Computed values

At the DFT (r2SCAN) level, Au7Cu in C2/m, monoclinic shows a volume per atom of 17.1 Å³/atom.